Simulation summary

## ZnMe2 adsorbed on bare W(110), coverage 0.88 per nm², intact
vdW-DF2 results
remark: at best metastable, as a reacted form is lower in r2SCAN+rVV10
shortest Zn-W bond length between adsorbate and surface: 2.71 Å